Simulation summary

dissociation of Al(CH3CH(CH2)CH3)Cl2* into Al(CH3CH(CH2)CH3)Cl* and Cl* on Al-terminated RuAl(100)
functional: harmonic transition-state theory on RPBE//rev-vdW-DF2
log10 of the rate constant of the forward reaction in s⁻¹ at 200 °C: 9.1
log10 of the rate constant of the forward reaction in s⁻¹ at 300 °C: 9.8
log10 of the rate constant of the forward reaction in s⁻¹ at 400 °C: 10.3
base-10 logarithm of the per-site reverse rate constant in s⁻¹ at 300 °C and unit coverages: 11.6
log10 of the probability of reaction per surface impingement from the gas at 300 °C: 0.0

CH2CH(ads) → CH2(ads) + CH(ads) on ε-TaN(10-11) (N termination)
functional: harmonic transition-state theory on rev-vdW-DF2
remark: this method missed its lab check on barriers
log10 of the rate constant of the forward reaction in s⁻¹ at 200 °C: 1.4
log10 of the rate constant of the forward reaction in s⁻¹ at 300 °C: 3.5
log10 of the rate constant of the forward reaction in s⁻¹ at 400 °C: 5.1
base-10 logarithm of the per-site reverse rate constant in s⁻¹ at 300 °C and unit coverages: -2.4